Computed values

Within transition-state theory on HSE06-D3(BJ)//r2SCAN+rVV10, the ligand transfer F* + Al(CH3)3 → CH3* + AlF(CH3)2, which hands CH3 to a top In atom (originally bonded to 3 O and 3 F) on fluorinated bixbyite In$_{2}$O$_{3}$(111) with 3.4 F/nm² (1.78 nm² cell) (remark: r2SCAN+rVV10 missed its lab check on barriers; a higher saddle may lie on the way; the products lie above the transition state) is found to have a log10 k$_{ads}$→TS (s⁻¹) at 150 °C, adsorbed state as reactant of -2.4, a log10 k$_{ads}$→TS (s⁻¹) at 250 °C, adsorbed state as reactant of 0.2 and a log10 k$_{ads}$→TS (s⁻¹) at 350 °C, adsorbed state as reactant of 2.0.
Within RPBE//r2SCAN+rVV10, the reaction CuCl2(py)* → CuCl2(py)(g) (py = pyridine) at the added Cu atom (originally bonded to 3 Cu) on Cu(111) with one atom added on the surface (1.37 nm² cell) (remark: not checked against measurements; a state may be metastable) is found to have a ΔE$_{des}$ of the etch product of 0.95 eV.
SiH$_{2}$* → SiH* + H* on Ir(111) was studied in optB88-vdW//rev-vdW-DF2 (remark: not checked against measurements), where its reaction energy for separately adsorbed reactants and products equals -0.84 eV.
Within HSE06-D3//r2SCAN+rVV10, clean monoclinic HfO2(-111) substrate after AlCl3 adsorption (coverage 0.76 × 10¹⁴ cm⁻², molecular state) (remark: not checked against measurements) is found to have an adsorption energy per half Al$_{2}$Cl$_{6}$ molecule consumed, free Al$_{2}$Cl$_{6}$ as reference of -3.08 eV.
Within r2SCAN+rVV10, ZrO$_{2}$ in the tetragonal P42/nmc structure with Al replacing 6.25% of the cations, charge-balanced by vacancies on 1.56% of the O sites (clamped to the polar phase's (111) plane at -3% biaxial strain, in its own lowest orientation, one quasi-random Zr30Al2O63 cell) (remark: the tetragonal cell is distorted, and is tetragonal only on average) is found to have an effective coordination number around Al of 4.1, an average bond length l$_{av}$ of Al of 1.826 angstrom, an effective coordination number around Zr of 6.5, an average bond length l$_{av}$ of Zr of 2.137 angstrom, an effective coordination number around O of 3.2 and an average bond length l$_{av}$ of O of 2.113 angstrom.
Within scalar-relativistic CCSD(T), an isolated F⁰–Rb⁰ atom pair (lowest electronic state found, head-on collision, by centre-of-mass energy) (remark: not checked against measurements) is found to have an internuclear separation at closest approach for E = 1000 eV of 0.4397 angstrom and an internuclear separation at closest approach for E = 3000 eV of 0.287 angstrom.
A Zn atom (bonded to 4 O; 3.60 Å from the defect) at an O vacancy holding one H (charge +1; as H on metal; the missing O was bonded to 1 In and 3 Zn; nearest metals Zn at 1.9 Å, In at 1.9 Å, Zn at 2.0 Å, Zn at 3.1 Å and Zn at 3.2 Å) in low-density amorphous InGaZnO$_{4}$ (4.75 g/cm³) was studied in r2SCAN meta-GGA (remark: such values missed their lab check; a learned potential made the glass), where its ⁶⁷Zn quadrupolar coupling constant C_Q equals 38.4 MHz and its asymmetry parameter η of the electric field gradient tensor equals 0.40.
Within scalar-relativistic PBE0, an isolated Be⁰–Ru⁰ atom pair (lowest electronic state found, relative to the separate atoms) (remark: not checked against measurements) is found to have a two-body interaction energy at 1.5 Å separation of 0.538 eV, a two-body interaction energy at 1.6 Å separation of -0.641 eV and a two-body interaction energy at 1.8 Å separation of -1.658 eV.
Within r2SCAN-D4//ωB97X-D3(BJ), the gas-phase dissociative ionization e⁻ + Si(vinyl)F2 → SiF2 + C2H3⁺ + 2 e⁻ (remark: not checked against measurements) is found to have a reaction threshold energy from thermochemistry at 0 K of 10.99 eV.
Within rev-vdW-DF2, solid C10H24Cl2GeN6 (SMILES CN(C)C(=[N][Ge]([Cl])([Cl])[N]=C(N(C)C)N(C)C)N(C)C) (molecular crystal, space group P21/c, 4 formula units per primitive cell) is found to have a mean Ge–Cl bond distance of 2.250 angstrom, a mean Ge–N bond distance of 1.792 angstrom, an intermolecular d$_{min}$(N···H) of 2.44 angstrom, an intermolecular d$_{min}$(Ge···H) of 3.19 angstrom and an intermolecular d$_{min}$(Cl···H) of 2.75 angstrom.
The point defect F$_{\mathrm{i}}$ in TiN [Fm$\bar{3}$m] (most stable site, F next to 4 Ti and 4 N, F taken from F2 gas) was studied in RPBE on rescaled r2SCAN geometries (remark: not checked against measurements), where its solution energy without ZPE correction equals 2.76 eV and its ZPE-corrected solution energy (ZPE from r2SCAN) equals 2.84 eV.
SiMe3F adsorbed on amorphous Al2O3 with 7.2 OH per nm² (coverage 0.90 per nm², intact) was studied in r2SCAN+rVV10 (remark: one small patch, and a learned potential made the glass; the surface is metastable, as it has a lower form), where its total Bader charge summed over the adsorbate atoms, net of nuclear charge equals -0.02 e and its adsorption-induced vacuum level shift equals -0.74 eV.
the aqueous cleavage of the Si-O bond of Si(OH)F2-OSiH3 (a cluster model of SiO2) by F⁻ (6 further explicit waters, etchant at 1 mol/L, associative path) was studied in ωB97M-V/SMD//B3LYP-D4 (remark: this method missed its lab check), where its ΔG(TS5, Si-O breaking) at 25 °C relative to separated reactants equals 19.4 kJ mol⁻¹ and its ΔG(separated reactants → product complex) at 25 °C equals -15.1 kJ mol⁻¹.
The reaction HfCp(NMe2)3 → C11H22HfN3* + H* (by C-H scission; HfCp(NMe2)3 = (cyclopentadienyl)tris(dimethylamido)hafnium) at a full inhibitor layer of benzenethiol (bound by PhSH → C6H5* + S* + ½ H2; 1.9 per nm²) on clean Ru(0001) surface (1.57 nm² cell, gas at 10 Pa) was studied in transition-state theory on r2SCAN+rVV10 (remark: not checked against measurements; a product has no bond to the surface, and might desorb; the inhibitors move aside, over an unknown barrier; with estimated vibrations), where its log10 of the back-reaction rate constant in s⁻¹ at 250 °C equals 5.2.
Within ωB97M-V/C-PCM//B3LYP-D4, the aqueous-phase reaction in which HO$_{2}$⁻ oxidizes the Ge-Ge bond of the germanium model cluster GeHF$_{2}$-GeH$_{3}$ (3 further explicit waters, etchant at 1 mol/L, multistep oxidation) (remark: this method missed its lab check) is found to have a ΔG(separated reactants → reactant complex) at 25 °C of 31.3 kJ mol⁻¹, a Gibbs free energy change for forming the intermediate adduct from the separated reactants at 25 °C of -42.6 kJ mol⁻¹ and a ΔG(separated reactants → product complex) at 25 °C of -441.6 kJ mol⁻¹.
gaseous GeH3Br (name: bromogermane) was studied in binary-encounter-Bethe (BEB) theory on Hartree-Fock orbitals with an ωB97M-V threshold (remark: not checked against measurements), where its total ionization cross section at an incident electron energy of 12 eV equals 0.493 Å², its total ionization cross section at an incident electron energy of 15 eV equals 1.82 Å², its total ionization cross section at an incident electron energy of 20 eV equals 4.16 Å², its total ionization cross section at an incident electron energy of 30 eV equals 6.98 Å², its total ionization cross section at an incident electron energy of 50 eV equals 8.73 Å² and its total ionization cross section at an incident electron energy of 70 eV equals 8.74 Å².
the gas-phase reaction TiCp2Et2 → TiCp2HEt + C2H4 was studied in ωB97M(2)//PBE0-D3(BJ) (remark: not checked against measurements), where its ΔH(298 K) of reaction equals 95.9 kJ mol⁻¹.
gaseous BFCl2 (name: dichlorofluoroborane) was studied in ωB97X-D3(BJ), where its B–F separation equals 1.316 angstrom, its r(B-Cl) (center to ligand) equals 1.741 angstrom, its θ_Cl-B-Cl equals 121 ° and its angle subtended at B by Cl and F equals 119 °.
Within ωB97M(2)//PBE0-D3(BJ), the gas-phase reaction Ru3F15 → 3 RuF5 (remark: not checked against measurements; a ground state's spin is unsure) is found to have a heat of dissociation at 298 K of 339.8 kJ mol⁻¹.
Within ωB97M-V//ωB97X-D3(BJ), gaseous SiHF2I (name: difluoroiodosilane) (remark: not checked against measurements) is found to have an adiabatic electron affinity (EA_a) of 0.46 eV and a vertical electron detachment energy of the anion of 2.44 eV.
Within HSE06 hybrid DFT, interstitial H atom in the vicinity of the a-Hf$_{0.5}$Zr$_{0.5}$O$_{2}$/a-SiO$_{2}$ interface (4.5 Å into the amorphous Hf0.5Zr0.5O2 from interface 1, bonded to 1 O at charge +2, bonded to 1 Hf + 1 Zr at charge -2) (remark: one site in one model; the glass itself may hold the carrier; its depth differs with its charge; this method missed its lab check; includes rebonding) is found to have a vertical defect level above the valence band edge of amorphous Hf$_{0.5}$Zr$_{0.5}$O$_{2}$, charge state -2 to -1 of 3.82 eV, a Franck-Condon shift in the final state of the -2 → -1 charge transition of 1.36 eV and an offset ΔQ of the potential energy minima in the configuration coordinate diagram, -1/-2 of 20.1 amu^½ Å.
Within RPBE, the point defect Cl$_{\mathrm{i}}$ in Ta [Im$\bar{3}$m] (remark: not checked against measurements) is found to have a formation energy above that of the most favorable Cl site of 0.10 eV.
Tetrakis(dimethylamido)hafnium adsorbed on a full inhibitor layer of aniline (bound by aniline + OH* → C6H6N* + H2O; 4.2 per nm²), less one molecule per cell, on Cu$_{2}$O(100) with 5.6×10¹⁴ cm⁻² bridging OH (copper native oxide model) (1.43 nm² cell, gas at 10 Pa) was studied in transition-state theory on HSE06-D3(BJ)//r2SCAN+rVV10 (remark: not checked against measurements; with estimated vibrations), where its log10 of the equilibrium fractional coverage of the molecular (non-dissociated) precursor state at 250 °C, ignoring its reactions equals -6.4.
a free-standing (001) slab of polar orthorhombic (Pca21) Hf$_{0.5}$Zr$_{0.5}$O$_{2}$ with 4 cation layers (polar axis c, Hf and Zr in alternate planes, in-plane lattice relaxed, with areas as cut, bare, faces named by its polarization as cut) was studied in r2SCAN on r2SCAN+rVV10 geometries (remark: not checked against measurements; the film left that phase as it relaxed, and what it became depends on the search), where its surface excess energy per unit area relative to the parent crystal, averaged over both sides equals 0.953 J/m², its total energy relative to the bulk m-phase (P21/c) equals 448.5 meV per cation and its E$_{vac}$(P+ face) − E$_{vac}$(P− face) equals 0.00 eV.